Calculated properties

| compound | space group | case | functional | remark | result |
|---|---|---|---|---|---|
| tetragonal N3 Nb4 | I4/mmm, No. 139 | H interstitial, lowest-energy site, H coordinated by 6 Nb | r²SCAN | rough, from a coarse k-mesh | relaxation volume 0.8 Å³ |
| monoclinic IGZO (InGaZnO4) | P2/m, No. 10 | Si–Zn defect pair (Si_Ga–Zn_Ga), no cation disorder, net spin moment per supercell 1 μB in charge state +1 and 0 μB in charge state 0 | HSE06 + one-dimensional multiphonon theory | other routes probably dominate; such values missed their lab check badly, and real capture can be far faster | direct MPE electron capture cross section at 300 K (initial charge +1) 8.4e-22 cm²; direct MPE electron capture cross section at 150 K (initial charge +1) 2.6e-23 cm²; direct MPE electron capture cross section at 450 K (initial charge +1) 1.1e-20 cm²; Cn (300 K, direct multiphonon capture, defect charge q = +1 before capture) 2e-14 cm³/s; activation energy of the electron capture cross-section near 300 K, charge state +1 0.16 eV |